{"formula": "vanadium aluminum selenide (V₄AlSe₈)", "sg": "F-43m", "xc": "WC", "remark": "doubtful: it includes the strain energy of another functional's geometry", "formation energy per atom [eV per atom]": -0.79}
{"formula": "yttrium gallium aluminum nitride (Y₂GaAl₂N₅)", "sg": "R3m", "xc": "PBEsol", "hole effective mass (harmonic mean over directions) [m0]": 1.977}
{"formula": "ordered ZnS₀.₅Se₀.₅", "sg": "P3m1", "case": "P3m1-ordered, unlike-pair fraction 12%", "xc": "PBEsol", "computed VBM–CBM gap [eV]": 1.32}
{"formula": "BaHfS3", "sg": "P3m1", "xc": "PBE", "lowest optical phonon frequency at Γ (imaginary shown as negative) [cm^-1]": 70.34}
{"formula": "Zr2Ti2NbN5", "sg": "C2/m", "case": "-3% biaxial strain in the (001) plane, other dimensions held", "xc": "LDA", "computed VBM–CBM gap [eV]": 0.00}
{"formula": "barium aluminum titanium oxide (BaAl₂TiO₆)", "sg": "R32", "case": "under 4.5 GPa", "xc": "PBE", "electron effective mass [m0]": 1.06}
{"formula": "GeSi2", "sg": "C2/m", "case": "+1.5% uniaxial strain along [100]", "xc": "PBEsol", "computed VBM–CBM gap [eV]": 0.24}
{"formula": "aluminum indium gallium arsenide (AlIn₂GaAs₄)", "sg": "P-42m", "xc": "r²SCAN", "lattice constant a [Å]": 5.875, "c-axis length [Å]": 5.912, "density ρ [g/cc]": 5.095, "mean distance to the closest neighbouring atom [Å]": 2.514, "min. Al–1NN distance [Å]": 2.477, "longest Al–neighbour distance in the first coordination sphere [Å]": 2.477}
{"formula": "Cs₂GeCl₃I₃", "sg": "R3m", "xc": "PBEsol", "density ρ [g/cc]": 4.147, "mean distance to the closest neighbouring atom [Å]": 2.784, "lattice constant a [Å]": 7.837, "c-axis length [Å]": 18.65, "mean bond length between the Ge site and its 3 nearest neighbours [Å]": 2.312}
{"formula": "Al₂NP", "sg": "P3m1", "case": "(0001) in-plane biaxial strain of +1.2%", "xc": "PET-OMat-S (machine-learned potential)", "atomic volume [Å3/atom]": 15.5}
{"formula": "Ru-Ni compound Ru₃Ni", "sg": "Immm", "xc": "vdW-DF-cx", "near-Fermi-level density of states (DOS, window half-width ≈ 0.2 eV) [states/eV per atom]": 1.151, "average Fermi velocity [10⁵ m/s]": 3.386}
{"formula": "La-Ga-Pb compound LaGaPb", "sg": "P6₃/mmc", "xc": "MACE-MPA-0 (machine-learned potential)", "C44 [GPa]": 25.67, "Poisson's ratio ν_H in the Hill approximation": 0.370, "polycrystalline longitudinal elastic wave velocity v_l [km s⁻¹]": 2.963, "v_t (polycrystal) [km s⁻¹]": 1.346, "Debye temperature from elastic wave velocities [K]": 147.7}